Q: What does r2SCAN give for orthorhombic Zr$_3$Ta$_2$Ga$_2$Si (Cmcm)?
A: The bulk modulus is 151 GPa.

Q: What does r²SCAN+rVV10 give for AgSbTeSe (R3m)?
A: The bulk modulus is 62 GPa.